{"compound": "Zr2TiGeO8", "space_group": "Cm", "system": "+1% biaxial strain in the (100) plane", "method": "TPSS", "calculated minimum vertical band gap [eV]": 3.667}
{"compound": "ordered CsZnCl1.5Br1.5", "space_group": "P-6m2, #187", "system": "+2.4% biaxial strain in the (10-10) plane", "method": "PBE", "me* [mₑ]": 0.38}
{"compound": "Ge4WSiO8", "space_group": "P2/m, #10", "method": "LAK", "calculated VBM–CBM gap [eV]": 0.00}
{"compound": "MnHgSSe", "space_group": "P3m1, #156", "system": "at 1 GPa", "method": "PBE", "maximum local spin moment [μ_B]": 4.790}